Calculations on a Pca2_1 ZrO₂ (011) slab in vacuum (8 cation layers) (polar axis along c, 2 H₂O adsorbed on each surface and 1 H⁺ transferred from the positive to the negative surface per 38 Å² cell) with LDA on r2SCAN+rVV10 geometries (remark: not checked against measurements; sensitive to the arrangement of H) yield a vacuum level on the side the polarization points toward minus that on the opposite side of 1.00 eV. With LDA on r2SCAN+rVV10 geometries, we obtain for a Pca2_1 HfO₂ (101) slab in vacuum (8 cation layers) (polar axis along c, 3 H₂O adsorbed on each surface and 1 H⁺ transferred from the positive to the negative surface per 36 Å² cell) (remark: not checked against measurements; some molecules are loosely bound and turn easily; sensitive to the arrangement of H) a vacuum level on the side the polarization points toward minus that on the opposite side of 0.84 eV. With PBEsol on r2SCAN+rVV10 geometries, we obtain for a Pca2_1 Hf₀.₅Zr₀.₅O₂ (111) slab in vacuum (5 cation layers) (spontaneous polarization along c, Hf/Zr/Hf/Zr plane sequence, top and bottom surfaces each with 1 NH₃ added per 45 Å²) (remark: not checked against measurements; sensitive to the arrangement of H) a vacuum level on the side the polarization points toward minus that on the opposite side of -1.39 eV. With LDA on r2SCAN+rVV10 geometries, we obtain for a (0001)-cut slab of B4 (wurtzite, P63mc) AlN with 4 cationic layers and vacuum on both sides ((2×2) surface cell, OH⁻ on the positive face and H⁺ on the negative face, 3 of each added per 33 Å²) (remark: not checked against measurements; sensitive to the arrangement of H) a vacuum level on the side the polarization points toward minus that on the opposite side of 1.15 eV.